Ru(0001) with one hcp-bound O atom per four top-layer Ru atoms (2×2 periodicity), C atom (bonded to 3 H and N; C-N 1.46 Å) of intact adsorbed Hf(NEtMe)4, coverage = 0.57/nm2 by r2SCAN+rVV10 -> C–H bond length 1.10 Å, vertical distance above the highest heavy atom of the adsorbate-free surface 4.7 Å
Si(100)-2×1 slab with the dangling bond of every dimer atom saturated by one H, reaction Si-H* + Ti(C5Me5)(OMe)3 → Si-Ti(C5Me5)(OMe)2* + MeOH (ligand exchange on a hydrogen-ended surface), slab area 1.18 nm² per cell by HSE06-D3(BJ)//r2SCAN+rVV10 (remark: its k-points omit Γ, so the gap may be too wide) -> calculated thin-slab band gap including surface states before the reaction 2.12 eV, vacuum-referenced highest occupied level of the unreacted slab -5.50 eV, energy of the slab's lowest unoccupied state relative to the vacuum level before reaction -3.38 eV, calculated post-reaction bandgap of the thin slab with surface states included and any volatile product desorbed 2.11 eV, highest occupied orbital energy E_HOMO of the reacted slab (vacuum level at zero, any gaseous product desorbed) -4.25 eV, vacuum-aligned lowest empty level of the slab after reaction and purge of any gaseous product -2.14 eV
amorphous In-Zn mixed oxide with a molar In-to-Zn ratio of 5:1, In atom (bonded to 5 O; 3.93 Å from the defect) at an O vacancy holding two H (charge +2; as one H on metal and a hydroxyl; the missing O was bonded to 2 In and 1 Zn; nearest metals Zn at 1.9 Å, In at 2.3 Å, In at 2.5 Å, Zn at 2.7 Å and In at 3.4 Å) by LAK on r2SCAN geometries (remark: such values missed their lab check, which had only other elements; a learned potential made the glass; the sign means little, as η is near 1) -> ¹¹⁵In quadrupolar coupling constant C_Q -210 MHz
cubic Y2O3, germanium–silicon defect pair (Ge_{Y}–Si_{Y}), charge +1, spin 1/2, on the Y site with 6 O at a mean 2.28 Å and the Y site with 6 O at a mean 2.28 Å, about C1 symmetry, nucleus: O with 3 Y at 2.17 to 2.24 Å, 2.59 Å from the atom with the most spin, the lower in isotropic coupling's size of 2 such by r2SCAN on HSE06 geometries (remark: this charge is never the stable one) -> ¹⁷O NQCC -2.00 MHz, Voronoi atomic spin population ρ 0.075 electrons
monoclinic ZrO2, nitrogen–scandium defect pair (N_{O}–Sc_{Zr}), charge +1, spin 1/2, on the O site with 3 Zr at a mean 2.09 Å, about C1 symmetry, nucleus: Sc with 6 O at 2.06 to 2.27 Å and 1 N at 2.13 Å, part of the defect, 2.13 Å from the atom with the most spin by PBEsol on HSE06 geometries (remark: transition-metal guests' couplings missed their lab check) -> isotropic ⁴⁵Sc hyperfine coupling constant A_iso -4.45 MHz, (A∥ − a_iso)/2 for the ⁴⁵Sc nucleus 1.40 MHz
TiSi2 (#180), cleavage along the (0001) plane, crystal structure: C40 by DFT (r2SCAN) (remark: this method missed its lab check; leaves out plastic flow and lattice trapping) -> Griffith critical stress intensity factor K_Ic 1.12 MPa m^0.5
amorphous multicomponent oxide with In, Ga and Zn cations in a mole ratio of 1:4:1, O atom (bonded to 1 In and 2 Ga; 3.22 Å from the defect) at interstitial H (charge -1; as H on metal; nearest metals Ga at 1.7 Å, Ga at 1.8 Å, Ga at 2.6 Å, Zn at 2.7 Å and In at 3.1 Å) by DFT (r2SCAN) (remark: not checked against measurements; a learned potential made the glass; usually not the lowest form at this charge; without the cell's charged background, about 0.2 eV higher per unit of positive charge; with the core hole its sign may differ) -> initial-state oxygen 1s core-electron binding energy minus its mean value in the film without defects -0.02 eV, initial-state O 1s core-level binding energy shift relative to the same atom in the defect-free structure 0.01 eV
α-cristobalite SiO2(101) surface with 4.9 single silanol groups per nm², band of the bend of CH bonded to two C and Ru (the 5th highest in wavenumber of 6 such; 2 modes per cell) at the reacting site after the step O-H* + RuCpEt(CO)2 → O-Ru(C5H5)(CO)2* + C2H6, supercell cross-section 1.6 nm² by rev-vdW-DF2 (remark: such values missed their lab check in r2SCAN+rVV10; the product may have lower forms) -> harmonic band position averaged over modes with intensities as weights 920 cm^-1